Simulation summary

* phase III potassium nitrate: r2SCANh formation energy per atom -1.04 eV/atom; vs experiment: KNO3 (niter, Pnma): formation enthalpy -117.76 kcal/mol (298 K)